First-principles data

Formula & System & Method & Remark & Static sublimation energy (no vibrations) [kJ/mol] & Sublimation enthalpy at 298 K (estimated as the static energy minus 2RT) [kJ/mol] & Energy to separate the crystal into unrelaxed molecules [kJ/mol] & Energy change of a free molecule on relaxing from its shape in the crystal [kJ/mol] \\
\hline
solid Nb(NMe2)4Cl & molecular crystal, space group P21/c, 4 formula units per primitive cell, hypothetical packing copied from the Ta analogue & rev-vdW-DF2 & this method missed its lab check on differences between like compounds; this functional's sublimation energies depend on the pseudopotentials & 104.3 & 99.4 & 108.4 & -4.1 \\